* La3Pt4Sn4 in Immm: r²SCAN CIE 1976 lightness 76, CIE a* 2, colour coordinate b* 0.00, CIELAB chroma C* 2